Simulation summary

An isolated sheet of In₂TeS was studied in r2SCAN (remark: doubtful: it includes the strain energy of another functional's geometry), where its mixing energy relative to isostructural InTe and InS sheets equals 13.33 meV/atom.
Within PBEsol, an isolated sheet of In₃Te₂S (remark: doubtful: the cell and its end members may not have kept one structure) is found to have a mixing energy relative to isostructural InTe and InS sheets of 6.321 meV/atom.